{"formula": "Si(110) with a single hydrogen atom chemisorbed on each first-layer silicon atom", "case": "etch step (*Si)(*SiH)2SiH + H2O(g) → (*Si)(*SiH)2Si(OH) + H2(g) (H2O replacing H), cell area 1.25 nm²", "xc": "r2SCAN+rVV10", "remark": "not checked against measurements", "E_ads = E(surface + reactant) − E(surface) − E(reactant) [eV]": -0.14, "E(separated products) − E(separated reactants) [eV]": -0.62, "energy of reaction from infinitely separated reactants to surface-bound products prior to desorption [eV]": -0.66, "desorption energy E_des of the volatile product [eV]": 0.04}
{"formula": "silanol-terminated SiO2(101) in the α-cristobalite structure, αOH = 4.9 OH/nm² (single silanols only)", "case": "reaction O-GaMe2* + NH3 → O-GaMe(NH2)* + CH4 (co-reactant's ligand exchange; following O-H* + GaMe3 → O-GaMe2* + CH4; the grafted Ga is bonded to one O and one OH of the surface), 1.63 nm² supercell", "xc": "ωB97M-V//r2SCAN+rVV10", "remark": "not checked against measurements", "adsorption energy before reaction, E(adsorbed) − E(separated) [eV]": -0.97, "energy of reaction between isolated reactants and isolated products [eV]": -0.27, "energy change from the separated reactants to the separated products, at the energetically preferred site found [eV]": -0.70, "E_rxn with the gaseous product still adsorbed, relative to the separated reactants [eV]": -0.42, "desorption energy E_des (gaseous product) [eV]": 0.15}